DFT results

When Mg$_{4}$Rh$_{3}$Pd in I4/mmm is calculated with r2SCAN, the unscreened Drude ħω_p is 5.94 eV, the smallest eigenvalue of the unscreened plasma frequency tensor is 5.76 eV, the lowest-energy plasmon is 15.08 eV, the quasi-static Q$_{LSPR}$ (−ε$_{1}$/ε$_{2}$) at 633 nm is 0.47, the total solar absorptance of an opaque surface is 34 % and the visible light transmittance of a 10 nm film is 31 %.
We ran r2SCAN on Ti$_{6}$Rh$_{7}$Ga$_{16}$ in Fm-3m and found that its unscreened Drude ħω_p is 2.38 eV, its quasi-static Q$_{LSPR}$ (−ε$_{1}$/ε$_{2}$) at 633 nm is 0.19, its total solar absorptance of an opaque surface is 43 %, its visible light transmittance of a 10 nm film is 24 % and its average imaginary part of the interband relative permittivity (800–2500 nm) is 35.
We ran r2SCAN on SrPt5Ge2 in Immm and found that its unscreened Drude ħω_p is 3.93 eV, its smallest eigenvalue of the unscreened plasma frequency tensor is 3.22 eV, its lowest-energy plasmon is 14.63 eV, its quasi-static Q$_{LSPR}$ (−ε$_{1}$/ε$_{2}$) at 633 nm is 0.05, its total solar absorptance of an opaque surface is 41 % and its visible light transmittance of a 10 nm film is 22 %.
We ran r2SCAN on Mn$_{2}$FeAl$_{3}$ in P4/mmm and found that its unscreened Drude ħω_p is 3.80 eV, its lowest-energy plasmon is 18.05 eV, its quasi-static Q$_{LSPR}$ (−ε$_{1}$/ε$_{2}$) at 633 nm is 0.08, its total solar absorptance of an opaque surface is 43 %, its visible light transmittance of a 10 nm film is 25 % and its spectral width of the hyperbolic regime is 0.00 eV.
We ran r2SCAN on Y$_{2}$Ir$_{2}$In in C2/c and found that its unscreened Drude ħω_p is 2.72 eV, its smallest eigenvalue of the unscreened plasma frequency tensor is 2.23 eV, its lowest-energy plasmon is 12.71 eV, its total solar absorptance of an opaque surface is 48 %, its visible light transmittance of a 10 nm film is 25 % and its spectral width of the hyperbolic regime is 0.00 eV.
When MgTi2Mo in P4/mmm is calculated with r2SCAN, the unscreened Drude ħω_p is 3.49 eV, the smallest eigenvalue of the unscreened plasma frequency tensor is 3.18 eV, the lowest-energy plasmon is 14.66 eV, the total solar absorptance of an opaque surface is 43 %, the visible light transmittance of a 10 nm film is 20 % and the spectral width of the hyperbolic regime is 0.00 eV.
We ran r2SCAN on Mg$_{3}$Ga$_{2}$Sn$_{2}$ in C2/m and found that its unscreened Drude ħω_p is 4.76 eV, its smallest eigenvalue of the unscreened plasma frequency tensor is 3.83 eV, its lowest-energy plasmon is 13.07 eV, its total solar absorptance of an opaque surface is 41 %, its visible light transmittance of a 10 nm film is 13 % and its spectral width of the hyperbolic regime is 0.00 eV.
When Ca$_{3}$Mg$_{4}$Sn$_{4}$ in Immm is calculated with r2SCAN, the unscreened Drude ħω_p is 1.60 eV, the smallest eigenvalue of the unscreened plasma frequency tensor is 0.87 eV, the lowest-energy plasmon is 12.29 eV, the total solar absorptance of an opaque surface is 49 %, the visible light transmittance of a 10 nm film is 11 % and the spectral width of the hyperbolic regime is 0.11 eV.
We ran r2SCAN on YRhGe$_{3}$ in Pmn2$_{1}$ and found that its unscreened Drude ħω_p is 2.27 eV, its smallest eigenvalue of the unscreened plasma frequency tensor is 1.74 eV, its lowest-energy plasmon is 16.31 eV, its total solar absorptance of an opaque surface is 43 %, its visible light transmittance of a 10 nm film is 20 % and its spectral width of the hyperbolic regime is 0.00 eV.
When KPt$_{6}$AgB$_{2}$ in P6/mmm is calculated with r2SCAN, the unscreened Drude ħω_p is 5.74 eV, the smallest eigenvalue of the unscreened plasma frequency tensor is 5.05 eV, the lowest-energy plasmon is 16.71 eV, the quasi-static Q$_{LSPR}$ (−ε$_{1}$/ε$_{2}$) at 633 nm is 0.64, the total solar absorptance of an opaque surface is 34 % and the visible light transmittance of a 10 nm film is 28 %.
We ran r2SCAN on ScZn$_{3}$ in Fm-3m and found that its unscreened Drude ħω_p is 5.80 eV, its lowest-energy plasmon is 13.79 eV, its total solar absorptance of an opaque surface is 45 %, its visible light transmittance of a 10 nm film is 25 % and its average imaginary part of the interband relative permittivity (800–2500 nm) is 9.6.
We ran r2SCAN on LaRuCuGa2 in P4/nmm and found that its unscreened Drude ħω_p is 4.35 eV, its smallest eigenvalue of the unscreened plasma frequency tensor is 3.61 eV, its lowest-energy plasmon is 13.11 eV, its quasi-static Q$_{LSPR}$ (−ε$_{1}$/ε$_{2}$) at 633 nm is 0.47, its total solar absorptance of an opaque surface is 37 % and its visible light transmittance of a 10 nm film is 29 %.